Al4Ge2La3 (C2/m), substitutional Sn impurity at the Ge site, substituted fraction x = 1/6 | GGA-PBEsol | ΔE_sub 0.32 eV
Sr8PtBi5 (I-4), neutral Sr vacancy (9-fold site), 28-atom cell | r2SCAN+SOC | DOS within ~0.4 eV of EF 0.283 states/eV per atom
AcBi2Li2Rb(11-20) surface (P-3m1), thickness t = 7.3 Å | r²SCAN | ionization potential 3.49 eV
Al2CuNb (P4/mmm), substitutional Pd impurity at the Cu site, substituted fraction x = 1/8 | LDA | DOS within ~0.4 eV of EF 0.322 states/eV per atom
AlAu2Hf(10-10) surface (P6_3/mmc), thickness t = 3.8 Å | HSE | DOS within ~0.2 eV of EF 0.878 states/eV per atom
Co2PtW (Cmcm) | PBEsol+DMFT | largest paramagnetic-state d-shell local moment at long times 0.234 Bohr magnetons | largest instantaneous d-shell magnetic moment 1.473 Bohr magnetons | quasiparticle mass renormalization 1.367
CdSb2Si, thin film exposing the (110) face, ~9 Å thick, indexed on the ordered crystal's axes, outermost Sb replaced by P | HISS | ionization potential 5.46 eV
Ca6IrPdSr2 (Fm-3m), neutral Sr-on-Ca antisite defect, 40-atom supercell, referenced to the pure elements | r²SCAN | formation enthalpy 0.17 eV
SrZn3 (Pmmn), (100) surface, 4.3 Å film | r²SCAN | work function Φ 3.23 eV
BaCaInZn(110) surface (F-43m), thickness t = 11.1 Å | BEEF-vdW | work function Φ 3.04 eV
Pt2Al3 (P-3m1), neutral Pt-on-Al antisite (11-fold site), 45-atom cell | HSE | DOS within ~0.4 eV of EF 0.180 states/eV per atom
Ba2BiCu3O6(101) surface (P4/mmm), thickness t = 11.0 Å | HSE | DOS within ~0.2 eV of EF 0.190 states/eV per atom
BrHSTl2(100) surface (P2_1/m), thickness t = 18.0 Å | r2SCAN+rVV10+SOC (remark: doubtful: it includes the strain energy of another functional's geometry) | surface energy σ 0.28 J m-2
TaRhNi2 (Amm2), neutral Rh vacancy, 32-atom cell | LDA | DOS within ~0.4 eV of EF 0.512 states/eV per atom
MgHf4N5 (I4/m), (100) surface, 10.6 Å film | r²SCAN | DOS within ~0.2 eV of EF 0.331 states/eV per atom
At2H4MgO2 (C2/m), neutral At-site vacancy, 36-atom supercell, referenced to the pure elements | HSE | formation enthalpy 3.73 eV
Ca2Ni3Pt (R-3m), substitutional Ba impurity at the Ca site, substituted fraction x = 1/8 | GGA-PBEsol | ΔE_sub 1.04 eV
Bi3SbTe6(010) surface (P2_1/m), thickness t = 8.6 Å | HSE | calculated minimum direct energy gap 1.359 eV
HLiTe(110) surface (Pmc2_1), thickness t = 7.4 Å | GGA-PBEsol | ionization potential 5.13 eV
zeta-niobium pentoxide, substitutional Er impurity at the Nb site, substituted fraction x = 1/8 | GGA-PBEsol | lattice parameter along the a axis 12.89 Å | unit cell dimension b 4.919 Å | lattice constant c 5.633 Å | mean dopant–neighbour distance over the 6 closest atoms 2.147 Å | change in cell volume per atom 2.706 %
CrRbSe2 (R3m) | HSE | lattice parameter along the a axis 3.851 Å | lattice constant c 23.25 Å | crystallographic density Dx 4.928 g/cc | mean distance to the closest neighbouring atom 2.781 Å | average distance from Rb to its 6 nearest neighbors 3.382 Å
ZnMn2Te4 (I41/amd), Cd substituting for Zn, 1 in 4 | r²SCAN | DOS within ~0.4 eV of EF 0.364 states/eV per atom | spin polarization near the Fermi level 90.60 % | net spin magnetic moment per cell 32 Bohr magnetons | highest spin moment of any atom 4.221 Bohr magnetons
Mg3AuAg2 (P-3m1) | GGA-PBEsol | DOS within ~0.4 eV of EF 0.266 states/eV per atom
Ir5V(100) surface (Cmmm), thickness t = 7.6 Å | GGA-PBEsol | surface energy σ 3.53 J m-2